Crystal  Symmetry  System  Theory  γ_surf [J/m2]
La6GaSb2  P-62m  (10-10) surface, 22.1 Å film  SevenNet-l3i5 (machine-learned potential)  0.4